Computed values

c-boron nitride, Si-H pair (Si(B)–H(i)), charge +1, spin 1/2, about C3v symmetry, nucleus: H with 3 B at 1.60 Å, 1 Si at 1.63 Å and 3 N at 1.79 Å, part of the defect and with the most spin | r2SCAN on HSE06 geometries (remark: this charge is never the stable one) | ¹H isotropic hyperfine coupling constant: 1227 MHz | ¹H dipolar hyperfine coupling T (A∥ = a_iso + 2T): 11.6 MHz | Voronoi spin population of the atom: 0.465 electrons
Al(CH3)F2 adsorbed on the Pt(111) surface | rev-vdW-DF2 (remark: this method missed its lab check on binding energies; a bond is so stretched that an adsorbate may be little more than its pieces) | adsorption Gibbs free energy ΔG_ads(T, p) at T = 200 °C and p = 10 Pa, harmonic approximation: -0.45 eV | adsorption Gibbs free energy ΔG_ads(T, p) at T = 300 °C and p = 10 Pa, harmonic approximation: -0.19 eV | adsorption Gibbs free energy ΔG_ads(T, p) at T = 400 °C and p = 10 Pa, harmonic approximation: 0.06 eV
c-diindium trioxide, Ga-F pair (Ga(In)–F(i)), charge 0, spin 1/2, on the In site with 6 O at a mean 2.18 Å, about C1 symmetry, nucleus: In with 1 F at 2.14 Å and 6 O at 2.15 to 2.27 Å, 2.24 Å from the atom with the most spin | DD-PBE0 on HSE06 geometries | e²Qq/h of ¹¹⁵In: -103 MHz | Voronoi spin population of the atom: -0.004 electrons
tetragonal MoSi2(110) surface (Mo/Si-terminated) containing one Sn-on-Mo point defect 4.6 Å deep | BEEF-vdW on rescaled rev-vdW-DF2 geometries (remark: the same calculation in rev-vdW-DF2 missed its lab check on pure metals) | E_sub (Sn replacing Mo, solid α-Sn and solid Mo references): 5.75 eV
Si3Ge (P-4m2) with Bi on 3.12% of the Ge sites (3.8×10²⁰ cm⁻³), ordered alloy, periodic array of neutral dopants, at the undoped r2SCAN lattice, no spin-orbit coupling | TASK on r2SCAN geometries (remark: the same calculation in HSE06 missed its lab check) | calculated energy gap change of the dopant-free host with an equal number of excess electrons in a homogeneous neutralizing background: -0.014 eV
cubic Sc2O3 [Ia-3], Hf migration by the vacancy mechanism, path: the lowest for long-range travel, on Sc's site, paired with a vacancy of Sc, charge -2 | HSE (remark: not checked against measurements) | lowest principal value of the elastic dipole difference, saddle point minus orientation-averaged ground state (positive = expansive): -15.8 eV | middle principal value of the elastic dipole difference between the transition state and the orientational average of the ground state, positive for expansion: 0.6 eV | largest principal value of the saddle-point elastic dipole tensor relative to the orientationally averaged ground-state dipole tensor (positive for lattice expansion): 5.8 eV
gas-phase abstraction Ru(cymene)(tmm) + F → Ru(cyclo[C(C(CH3)2)CHCHC(CH3)CHCH])(tmm) + HF, cymene: p-cymene, tmm: trimethylenemethane | ωB97X-D3(BJ) | reacting C-H bond length in reactant 1: 1.10 angstrom | C–H Mayer bond order in the first reactant (reacting bond): 0.92 | Hirshfeld charge of Ru in the first reactant: 0.34 e | Hirshfeld partial charge on C at the reaction center of the first reactant: -0.03 e
aniline adsorbed on bare tetragonal SrTiO3(001), SrO-ended, intact molecule, surface coverage 0.83 nm^-2 | ωB97M-V//r2SCAN+rVV10 (remark: the real surface's reconstruction is left out) | ΔE_ads (negative means binding): -0.94 eV
SiO2(101) (α-cristobalite, 4.9 single silanols/nm²), band of the bend of CH bonded to two C and Hf (the 3rd highest in wavenumber of 4 such; 6 modes per cell) at the reacting site after the step O-H* + Hf(MeCp)2Me(OMe) → O-Hf(MeCp)2Me* + MeOH, cell area 1.6 nm² | GGA-PBEsol (remark: not checked against measurements; the product may have lower forms; rough, from few k-points) | sum of the two in-plane components of the infrared intensity per cell: 73 km/mol
COOH adsorbed at Ru(0001) with 1.3 nm⁻² of pre-adsorbed chd, 1.59 nm² cell, chd: 1,3-cyclohexadiene | rev-vdW-DF2 (remark: the search may have missed a lower arrangement of the layer) | adsorbate net charge from Bader charge analysis: -0.48 e | Δφ on adsorption: 0.22 eV | harmonic ν_max of the adsorbate: 3509 cm-1
polar orthorhombic (Pca21) Hf0.5Zr0.5O2, uniform cation-plane-crossing switching path through Pbcm (oxygen crosses), (011) film, ε_biax = -2%, one quasirandom Hf16Zr16O64 cell | GGA-PBEsol (remark: not checked against measurements) | energy barrier for polarization reversal: 139.8 meV per formula unit | c-axis spontaneous polarization, half the polarization change on switching: 65.4 μC/cm2
Sn-doped InSb (F-43m, 2.3×10²⁰ cm⁻³, 1.56% of In sites substituted), neutral dopants in a periodic supercell, lattice constants fixed at the undoped r2SCAN+rVV10 values, without SOC | LAK on r2SCAN geometries (remark: the same calculation in HSE06 missed its lab check; the sampled k-points may miss some valleys) | Fermi energy measured from the top of the valence band: 1.083 eV | shift of the absorption edge to higher energy: 0.782 eV | electron optical effective mass: 0.165 m_e | ħω_p: 1.37 eV